Calculated properties

ωB97M-V/SMD//B3LYP-D4 predicts that the aqueous-phase TS1 for cleavage of the Mo-O bond of the MoO3 cluster model MoO2(OH)-OMoO2OH by H2O2, with the O-O bond of H2O2 conserved (3 further explicit waters, etchant at 1 mol/L, a path on which the metal first binds the new group; at this point: Mo-O forms) has a Mo(central)–O(leaving) Wiberg index of 0.76, a charge of the central Mo in Knizia's intrinsic atomic orbital scheme of 1.94 e, a partial charge on the leaving oxygen from intrinsic atomic orbital analysis of -0.81 e and a Wiberg bond index (WBI) for the incipient Mo–O bond of 0.04. ωB97M-V/SMD//B3LYP-D4 gives the first transition state in the aqueous cleavage of the Mo-O bond of MoO2(OH)-OMoO2OH (a cluster model of MoO3) by HF2⁻ (6 further explicit waters, etchant at 1 mol/L, a path on which the metal first binds the new group; at this point: Mo-F forms) a Mo(central)–O(leaving) Wiberg index of 1, a charge of the central Mo in Knizia's intrinsic atomic orbital scheme of 1.93 e, a partial charge on the leaving oxygen from intrinsic atomic orbital analysis of -0.79 e and a Wiberg bond index (WBI) for the incipient Mo–F bond of 0.06.